## Mo2Ru3RhSi2 (I4mm, no. 107)
r2SCAN+SOC results
remark: doubtful: the cell and its end members may not have kept one structure
ΔE_mix vs. P4/mmm MoRu2Si and P4/mmm MoRh2Si: -18.94 meV/atom